Simulation summary

RbSr₂TaO₅ (Immm) by SevenNet-0 (machine-learned potential) (remark: without LO-TO splitting) → maximum zone-center phonon frequency (no LO-TO splitting) 672 cm-1